At the MACE-MPA-0 (machine-learned potential) level, a v_{Pb}^× center in rock-salt PbTe (32-atom supercell, Te-rich conditions) shows an E_form of 0.79 eV. According to LDA, a (010) slab of TiSi (No. 65) (film thickness 6.2 Å) has an average DOS within approximately ±0.2 eV of the Fermi level of 0.753 states/eV per atom. At the PBEsol level, the (100) surface of MgZnO2 (Cmmm) (7.8 Å film) shows an average nearest-neighbor distance of 1.895 Å, a slab thickness between the outermost nuclei of 6.811 Å and a minimum nearest-neighbour distance of 1.879 Å. According to revPBE, SnSiO4 (No. 113) has a theoretical largest spacing between adjacent energy levels near the Fermi level of 2.217 eV and a theoretical HOMO-LUMO energy gap ΔEHL of 2.217 eV. According to HSE06@PBE, a Sr_{K} center in K2CaC2O6 (No. 166) (25% Sr doping) has a theoretical largest spacing between adjacent energy levels near the Fermi level of 3.232 eV, a theoretical HOMO-LUMO energy gap ΔEHL of 1.809 eV, a total magnetic moment per cell of 1 μ_B and a maximum spin magnetic moment on a single atom of 0.108 μ_B. At the PBE level, a (110)-oriented film of NiFe (~9 Å thick ({100} of the parent cubic lattice), outermost Fe replaced by Al) shows a WF of 4.56 eV. According to HSE06@PBE, a sheet of AgBP2S6 (C2) (2 layers) has an electron affinity (EA) of 4.21 eV. At the PBE level, a (10-10) slab of ZnO (film thickness 8.5 Å) shows an electron affinity (EA) of 4.77 eV. Experiment gives the (10-10) surface of ZnO (P63mc) an electron affinity of 4.6 eV (single crystal, (10-10) face, sputtered and annealed, extrapolated to time zero after annealing, ARUPS).